Simulation summary

- C2N2S2Se (Pnma), pressure: 1.5 GPa: evGW0@PBEsol calculated energy gap 3.95 eV
- ordered Hf0.2Ti0.8Te2 (P-3m1): HSE06+D3(BJ) calculated energy gap 0.00 eV